At the PBE level, the (001) surface of MnS2 (space group Pa-3) (5.5 Å film) shows a surface energy of 0.58 J/m2.